Computed values

Zn3S2Se (Imm2), (100) surface, 5.7 Å film; SevenNet-0 (machine-learned potential); γ_surf: 0.42 J m-2